Computed values

- RuCoSi2 (space group P2_1, No. 4), (100) surface plane, 9.2 Å thick film: LDA E_vac − E_F 4.56 eV
- Hf3ZrTi2N6 (space group P-1, No. 2), Ru_Ti center, 1 in every 4 substituted: r²SCAN substitutional energy 4.63 eV
- HfZr2TiN4 (space group I4/mmm, No. 139): PBEsol mean density of states in a window of roughly ±0.4 eV centred on E_F 0.369 states/eV per atom
- Cu2InGaO4 (space group P-3m1, No. 164), neutral v_Cu center, 32-site supercell: PBE+D3(BJ) total spin moment per cell 1 Bohr magnetons, maximum site-projected spin moment 0.139 Bohr magnetons
- SnPbGe2 (space group Pm): LDA calculated E_gap 0.00 eV
- TiHf3C3N (space group R3m, No. 160), neutral v_C center (site 2 of 3), 32-site supercell: PBE mean density of states in a window of roughly ±0.4 eV centred on E_F 0.228 states/eV per atom
- SnSi2CGe2 (space group P3m1, No. 156), Bi_Sn center, 1 in every 4 substituted: LDA a-axis lattice constant 3.804 Å, lattice parameter c 9.264 Å, average bond length at the dopant site (3 nearest neighbors) 2.436 Å, volumetric strain based on volume per atom 1.991 %
- Ni2GaAs (space group Pmn2_1, No. 31), (100) surface plane, 6.9 Å thick film: PBEsol E_vac − E_F 4.73 eV
- NbSi2 (space group P3_212, No. 153): r²SCAN (remark: doubtful: the average over energy may be far from the value at the Fermi level itself, and can even change the other way) mean density of states in a window of roughly ±0.4 eV centred on E_F 0.301 states/eV per atom
- NaKCl2 (space group R-3m, No. 166), (11-20) surface plane, 8.5 Å thick film: revPBE ionization potential (IP) 5.91 eV
- Cd2PbHg3S3Se3 (space group P31m): LDA enthalpy of formation -0.38 eV per atom
- B3SbAs2 (space group Imm2, No. 44), (010) surface plane, 15.7 Å thick film: r²SCAN surface energy γ 1.62 J/m²
- Nb6C2N (space group P312, No. 149): PET-MAD-S 1.6 (machine-learned potential) arithmetic mean of the Voigt and Reuss shear moduli 68.95 GPa, polycrystalline Young's modulus (Hill) 186.7 GPa, highest phonon frequency at q = 0 for the cell used in the calculation 584.3 cm⁻¹, energy of mixing ΔE_mix (reference states: Nb2N and Nb2C, both in space group P-31m) -0.728 meV/atom, Hill-averaged Poisson ratio 0.354, longitudinal sound speed in the polycrystalline material 6.221 km s⁻¹
- TaSiCSn (space group Pmm2, No. 25), neutral v_Ta center, 32-site supercell: PBEsol mean density of states in a window of roughly ±0.4 eV centred on E_F 0.506 states/eV per atom
- Cd3ZnSeS3 (space group Pmm2, No. 25): PET-OMat-S+D3(BJ) (machine-learned potential) enthalpy of formation -0.68 eV per atom
- WN (space group P6_3mc, No. 186), (10-10) surface plane, 10.0 Å thick film: PW91 (remark: doubtful: it includes the strain energy of another functional's geometry) surface energy γ 0.87 J/m²